r2SCAN+U predicts that NbTiCoO₆ [R3, No. 146] (ISPIN = 1) has a V/N of 11 Å³/atom.